Na2Mn(CO3)2 in R-3, rhombohedral
functional: HSE06
computed band gap: 5.13 eV

ThIr2 in Fd-3m, cubic
functional: r2SCAN
electric field gradient V_zz at Th: 0.00 ×10²¹ V/m²